Computed values

At the r²SCAN+D3(BJ) level, C12H8AuN5O3 in C2 shows a d_min(C–first shell) of 1.081 Å and a maximum distance from C to its first-shell neighbors of 1.421 Å. According to HSE06+D3, C₃₄H₁₆ in P2₁/c has a d_min(C–first shell) of 1.080 Å and a maximum distance from C to its first-shell neighbors of 1.458 Å. According to r²SCAN, Ti₈C₂N₃ in C2/m has a d_min(C–first shell) of 2.097 Å and a maximum distance from C to its first-shell neighbors of 2.133 Å. According to HSE06+D3, C₄H₆N₆O₃ in C2/c has a d_min(C–first shell) of 1.290 Å and a maximum distance from C to its first-shell neighbors of 1.468 Å.